First-principles data

PBE+D4 predicts that orthorhombic GaNaK₂P₂ [Ibam] has an electron effective mass m* of 0.17 m_0.
DFT (PBE) predicts that monoclinic Al₃BiO₆ [Cm] has an electron effective mass m* of 1.22 m_0.